First-principles data

| compound | symmetry | system | functional | result | experiment |
|---|---|---|---|---|---|
| ZrAsSe | Immm, no. 71 | - | optB88-vdW | average volume per atom 20.9 Å3/atom | - |
| HfCl2I2 | P2/c, no. 13 | - | r²SCAN+D3(BJ) | maximum zone-centre vibrational frequency of the computational cell 297.4 cm^-1 | - |
| HfZrCGe | P-6m2, no. 187 | - | TM | heat of formation -0.95 eV per atom | - |
| PbTi2O5 | Pmmn, no. 59 | - | PBEsol | bulk modulus K 54 GPa | - |
| ZnSnP2 | P-4m2, no. 115 | at 4 GPa | DD-RSH-CAM | calculated minimum direct band gap 1.485 eV | ZnSnP2 (I-42d) at ambient pressure: band gap 1.66 eV |
| GeSn8C | R3m, no. 160 | - | HSE06 | calculated band-gap energy 0.00 eV | - |
| HgSbO2F | P2_1/m, no. 11 | - | MS-PBEl | CBM effective mass 1.03 mₑ | - |
| Ti2Nb | I4/mmm, no. 139 | - | PBEsol | density of electronic states g(E) within roughly 0.2 eV on either side of the Fermi level 1.633 states/eV per atom; Fermi-surface average of vF 2.810 10⁵ m/s; free-carrier plasma energy averaged over all directions 5.136 eV; basal-plane Drude plasma energy ħω_p 5.044 eV; c-axis Drude plasma frequency 5.314 eV; bulk resistivity × MFP, directional mean 6.603 10⁻¹⁶ Ω m² | - |